formula & system & method & remark & result \\
\hline
a shorted capacitor of polar (Pca21) ZrO2 (001) between Mo(110) electrodes & 8 cation planes thick, bcc Mo strained to fit the film, abrupt single-domain model, polarization counted from cubic fluorite, with 1/2 H added for each outermost cation at its top interface, polarized away from the top interface & PBEsol on r²SCAN+rVV10 geometries & the same calculation in HSE06 missed its lab check & n-type Schottky barrier with polarisation pointing away from the interface 1.32 eV; electron Schottky barrier height with polarization pointing toward the interface 1.18 eV; hole Schottky barrier height with polarization pointing away from the interface 2.53 eV; EF − EV at the interface that the polarisation points towards 2.67 eV \\
Pca2_1 Hf0.5Zr0.5O2(111) ferroelectric capacitor with Pt(111) electrodes under short-circuit boundary conditions & 10 cation planes thick, ordered alloy, fcc Pt strained to fit the film, abrupt single-domain model, polarization counted from cubic fluorite & r²SCAN+rVV10 & the same calculation in HSE06 missed its lab check; an electrode reconstructed & n-type Schottky barrier with polarisation pointing away from the interface 2.43 eV; electron Schottky barrier height with polarization pointing toward the interface 2.40 eV; hole Schottky barrier height with polarization pointing away from the interface 2.16 eV; EF − EV at the interface that the polarisation points towards 2.19 eV \\
ferroelectric Pca2_1 Hf0.5Zr0.5O2(001) film sandwiched between Ti-terminated TiN(111) electrodes under short-circuit conditions & 8 cation planes thick, ordered alloy, rock-salt TiN strained to fit the film, single domain, polarization counted from cubic fluorite, with Al in place of all the outermost cations and 1/2 O removed for each outermost cation at its top interface, polarized toward the top interface & LDA on r²SCAN+rVV10 geometries & the same calculation in HSE06 missed its lab check; an interface reacted & n-type Schottky barrier with polarisation pointing away from the interface 0.70 eV; electron Schottky barrier height with polarization pointing toward the interface 0.43 eV; hole Schottky barrier height with polarization pointing away from the interface 3.27 eV; EF − EV at the interface that the polarisation points towards 3.55 eV \\
a shorted capacitor of polar (Pca21) Hf0.5Zr0.5O2 (001) between W(110) electrodes & 8 cation planes thick, ordered alloy, bcc W strained to fit the film, abrupt single-domain model, polarization counted from cubic fluorite, with Sc in place of all the outermost cations and 1/2 O removed for each outermost cation at its top interface, polarized toward the top interface & TASK on r²SCAN+rVV10 geometries & the same calculation in HSE06 missed its lab check; the film became distorted at an interface & n-type Schottky barrier with polarisation pointing away from the interface 1.70 eV; electron Schottky barrier height with polarization pointing toward the interface 1.02 eV; hole Schottky barrier height with polarization pointing away from the interface 3.63 eV; EF − EV at the interface that the polarisation points towards 4.31 eV \\
short-circuited TaN(111)/Hf0.5Zr0.5O2(001)/TaN(111) capacitor with Ta-terminated electrodes and monoclinic P21/c Hf0.5Zr0.5O2 & 8 cation planes thick, ordered alloy, clamped to the polar phase's lattice, twofold axis a along the polar phase's long axis, rock-salt TaN strained to fit the film, abrupt single-domain model & LDA on r²SCAN+rVV10 geometries & the same calculation in HSE06 missed its lab check; a band edge may be pinned at the Fermi level & (φn,top + φn,bottom)/2 0.25 eV; hole barrier height averaged over both interfaces 3.49 eV \\